Computed values

| compound | space group | case | theory | Seebeck coefficient with 10²⁰ electrons per cm³ at 600 K, with scattering in proportion to the density of states [μV/K] | Seebeck coefficient with 10²⁰ holes per cm³ at 600 K, with scattering in proportion to the density of states [μV/K] |
|---|---|---|---|---|---|
| PtSeS | P3m1, no. 156 | temperature: 600, bands: hse06, doping: 20 | Boltzmann transport with scattering in proportion to the density of states (r²SCAN's bands fitted to HSE06's, with spin-orbit coupling) | -168 | 131 |